Simulation summary

Mg6Be24Se25S5 in Pm, no. 6 by r2SCAN+rVV10 => volume 17 Å³/atom
TiV2B6 in Cmmm, no. 65 by PBEsol => shear modulus 260 GPa, Young's modulus 599 GPa